Calculated properties

C (Fd-3m), Gd on C's site, charge -1 by r²SCAN -> distance from Gd to C (the 4 nearest C) 2.00 Å, stretching force constant between Gd and C (the 4 nearest C) 29.5 eV/Å²